Computed values

| Formula | Space group | Case | Functional | Result |
|---|---|---|---|---|
| Co2Fe3Ni | P4/mmm, No. 123 | neutral cobalt vacancy, 24-atom cell | DFT (LDA) | density of states within about 0.4 eV of the Fermi energy 1.155 states/eV per atom; spin polarisation near the Fermi level -53.53 %; net spin magnetization integrated over the cell 45.15 μB; highest spin moment of any atom 2.582 μB |
| CoGe2Ni | Pmc21, No. 26 | - | r2SCAN+rVV10 | density of states within about 0.4 eV of the Fermi energy 0.340 states/eV per atom |